First-principles data

MACE-MPA-0 (machine-learned potential) predicts that Ge5Si3 (space group Pm) (+1.2% biaxial strain in the (001) plane) has an energy relative to the unstrained structure of 3.213 meV/atom and a mean in-plane normal stress in the tension-positive convention of 1.899 GPa.
PET-OMat-S+D3(BJ) (machine-learned potential) gives HgZn7S6Te2 (space group P3m1, trigonal) ((0001)-plane biaxial strain: +2%) an energy relative to the unstrained structure of 6.286 meV/atom and a mean in-plane normal stress in the tension-positive convention of 2.179 GPa.
PET-MAD-S 1.6 (machine-learned potential) gives BeZnSe2 (space group P3m1) (-4.5% uniaxial strain along [0001]) an energy relative to the unstrained structure of 18.57 meV/atom and a uniaxial stress (+ tensile, − compressive) of -6.606 GPa.
r2SCAN gives Sr2CAs2ClBr (space group Cm, monoclinic) (uniaxial strain ε = -1% along [010]) an energy relative to the unstrained structure of 0.180 meV/atom and a uniaxial stress (+ tensile, − compressive) of -0.196 GPa.